## the reaction AlH(CH3)2* → AlH(CH3)* + CH3* on Al-terminated θ-CuAl2(001) precovered with 15.7 Al per nm², 1.46 nm² cell
RPBE//rev-vdW-DF2 results
activation barrier from the adsorbed reactant: 0.30 eV
reverse activation barrier from the separately adsorbed products: 0.70 eV
energy of the transition state relative to the gas-phase reactant: -0.40 eV
energy of the transition state less that on the clean surface, both relative to the gas: 0.29 eV

## AlCl(a) → Al(a) + Cl(a) dissociation step on the Rh(211) facet
r2SCAN+rVV10//rev-vdW-DF2 results
remark: the same calculation in rev-vdW-DF2 missed its lab check; the slab's lower magnetic state isn't used
activation barrier from the adsorbed reactant: 0.46 eV
energy of the transition state relative to the gas-phase reactant: -4.23 eV

## the reaction PF2* → PF* + F* on Al/Rh-terminated RhAl(110)
RPBE//rev-vdW-DF2 results
remark: the saddle has no imaginary mode on a rigid slab
activation barrier from the adsorbed reactant: 0.41 eV

## CHOH(ads) → COH(ads) + H(ads) on the Ru(10-15) surface
r2SCAN+rVV10//rev-vdW-DF2 results
remark: the same calculation in rev-vdW-DF2 missed its lab check
activation barrier from the adsorbed reactant: 0.32 eV

## dissociation step *cyclo[CH(SiH3)CHCHCHCH] → *C5H5 + *SiH3 on TiSi(210) (Si-terminated, axes b < c < a)
r2SCAN+rVV10//rev-vdW-DF2 results
remark: the same calculation in rev-vdW-DF2 missed its lab check
activation barrier from the adsorbed reactant: 0.46 eV
energy of the transition state relative to the gas-phase reactant: -1.31 eV

## the reaction CH2* → CH* + H* on Si-terminated MnP-type RhSi(011) (axes b < a < c)
RPBE//rev-vdW-DF2 results
activation barrier from the adsorbed reactant: 1.43 eV

## decomposition of adsorbed Si(CH3)2 to adsorbed SiCH3 and adsorbed CH3 on the Mo(110) surface
rev-vdW-DF2 results
remark: this method missed its lab check
activation barrier from the adsorbed reactant: 0.22 eV

## the reaction SiH2N(CH3)2* → N(CH3)2* + SiH2* on Si-terminated C54-TiSi2(111)
optB88-vdW//rev-vdW-DF2 results
remark: the same calculation in rev-vdW-DF2 missed its lab check
activation barrier from the adsorbed reactant: 0.69 eV

## reaction Al(C2H5)3* → Al(C2H5)2* + C2H5* on Al/Ni-terminated NiAl(110) precovered with 3.0 (Cp) per nm², 1.64 nm² cell
RPBE//rev-vdW-DF2 results
remark: the reactant is unbound in this method, so this means little
activation barrier from the adsorbed reactant: 2.21 eV

## the reaction HCOOH* → HCO* + OH* on Ir(111) precovered with 11.6 F per nm², 1.03 nm² cell
RPBE//rev-vdW-DF2 results
activation barrier from the adsorbed reactant: 1.04 eV
reverse activation barrier from the separately adsorbed products: 0.41 eV
energy of the transition state less that on the clean surface, both relative to the gas: -0.39 eV

## Ta(NH)F2* + HF* formation from Ta(HF)(NH)F2* on the (10-11) plane of ε-TaN with a terminating N layer
rev-vdW-DF2 results
remark: this method missed its lab check; freeing the products takes more than this barrier; a reactant or product has no intact minimum
activation barrier from the adsorbed reactant: 0.15 eV

## the reaction Al(CH3)2(Cp)* → Al(CH3)2* + (Cp)* on Al/Co-terminated CoAl(110)
rev-vdW-DF2 results
remark: this method missed its lab check; a lower path, on which other bonds change too, may exist; further bonds break past the saddle
activation barrier from the adsorbed reactant: 0.16 eV
energy of the transition state relative to the gas-phase reactant: -1.74 eV

## F–H bond scission of HF* to F* + H* over the Si termination of tetragonal MoSi2(112)
RPBE//rev-vdW-DF2 results
remark: the surface itself rearranges
activation barrier from the adsorbed reactant: 0.49 eV
energy of the transition state relative to the gas-phase reactant: 0.40 eV

## dissociation of adsorbed SiHCl3 into SiCl3* and H* on Si-terminated NbSi2(10-12)
r2SCAN+rVV10//rev-vdW-DF2 results
remark: the same calculation in rev-vdW-DF2 missed its lab check; the saddle is mainly another motion than the bond's breaking
activation barrier from the adsorbed reactant: 0.14 eV
energy of the transition state relative to the gas-phase reactant: -0.26 eV

## CH2CO(ads) → CHCO(ads) + H(ads) on the Co(0001) surface
optB88-vdW//rev-vdW-DF2 results
remark: the same calculation in rev-vdW-DF2 missed its lab check
activation barrier from the adsorbed reactant: 0.44 eV
energy of the transition state relative to the gas-phase reactant: -0.91 eV

## the reaction SiCl3OCH3* → SiCl2OCH3* + Cl* on Si-terminated TaSi2(10-12)
rev-vdW-DF2 results
remark: this method missed its lab check
activation barrier from the adsorbed reactant: 0.58 eV
energy of the transition state relative to the gas-phase reactant: 0.06 eV

## reaction cyclo[CH2CH2CH2CH2CH]* → cyclo[CH2CH2CH2CHCH]* + H* on Si-terminated ZrSi2(021) (axes c < a < b)
optB88-vdW//rev-vdW-DF2 results
remark: the same calculation in rev-vdW-DF2 missed its lab check
activation barrier from the adsorbed reactant: 1.46 eV

## the reaction COOH* → CO* + OH* on Al-terminated γ-TiAl(110)
RPBE//rev-vdW-DF2 results
activation barrier from the adsorbed reactant: 0.01 eV

## reaction Hacac* → acac* + H* on Co/Si-terminated CoSi(100), Hacac: acetylacetone (enol), acac: acetylacetonate
r2SCAN+rVV10//rev-vdW-DF2 results
remark: the same calculation in rev-vdW-DF2 missed its lab check; the slab's lower magnetic state isn't used
activation barrier from the adsorbed reactant: 0.69 eV
energy of the transition state relative to the gas-phase reactant: -1.17 eV

## reaction Ru(tmm)(CO)3* → Ru(CH2C(CH)CH2)(CO)3* + H* on Ru/Si-terminated CsCl-type RuSi(110), tmm: trimethylenemethane
r2SCAN+rVV10//rev-vdW-DF2 results
remark: the same calculation in rev-vdW-DF2 missed its lab check; the barrier may be too low, as DFT didn't follow the whole path
activation barrier from the adsorbed reactant: 0.97 eV
energy of the transition state relative to the gas-phase reactant: 0.35 eV

## the reaction Al(N(CH3)2)2(Cp)* → Al(N(CH3)2)2* + (Cp)* on Al/Ir-terminated IrAl(110)
optB88-vdW//rev-vdW-DF2 results
remark: the same calculation in rev-vdW-DF2 missed its lab check; the barrier may be too low, as DFT didn't follow the whole path
activation barrier from the adsorbed reactant: 0.44 eV
energy of the transition state relative to the gas-phase reactant: -2.93 eV

## CH3NCCH* dissociation to CH3N* + CHC* on RuAl(100)-Al
rev-vdW-DF2 results
remark: this method missed its lab check
activation barrier from the adsorbed reactant: 1.19 eV

## the reaction SiHCl3* → SiCl3* + H* on Si-terminated PtSi(011) (axes b < a < c)
r2SCAN+rVV10//rev-vdW-DF2 results
remark: the same calculation in rev-vdW-DF2 missed its lab check
activation barrier from the adsorbed reactant: 0.29 eV
energy of the transition state relative to the gas-phase reactant: -0.12 eV

## the reaction MoO2Cl2* → MoO2Cl* + Cl* on Si-terminated Mo3Si(110)
RPBE//rev-vdW-DF2 results
remark: it probably has a faster way to split; the top lies below the separated reactants or products
activation barrier from the adsorbed reactant: -0.01 eV
energy of the transition state relative to the gas-phase reactant: -0.98 eV